Simulation summary

formula	symmetry	functional	remark	mixing enthalpy with respect to I4/mmm V2In and I4/mmm Ti2In [meV per atom]
TiVIn	I4mm, no. 107	AM05	doubtful: it includes the strain energy of another functional's geometry	70.47